Computed values

Crystal; System; Theory; Remark; Isotropic hf interaction constant a of ⁶⁹Ga [MHz]; Axial hyperfine coupling constant b of ⁶⁹Ga (with A∥ = a + 2b) [MHz]
β-gallium oxide; Zn-Ge pair (ZnGa–GeGa), charge +1, spin 1/2, on the Ga site with 4 O at a mean 1.84 Å and the Ga site with 4 O at a mean 1.84 Å, about C1 symmetry, nucleus: Ga with 4 O at 1.81 to 1.91 Å, 1.91 Å from the atom with the most spin; DD-PBE0 on HSE06 geometries; the isotropic part lacks core polarization; -65.7; -0.97
gallium nitride (GaN); Ge-Fe pair (GeGa–FeGa), charge 0, spin 2, about C1 symmetry, nucleus: Ga with 4 N at 1.94 to 1.95 Å, 3.22 Å from the atom with the most spin; PBEsol on HSE06 geometries; the isotropic part lacks core polarization; 9.45; 0.63